Calculated properties

formula; space group; method; formation energy [eV per atom]
Ru2Rh; P-6m2, no. 187; r2SCAN; 0.01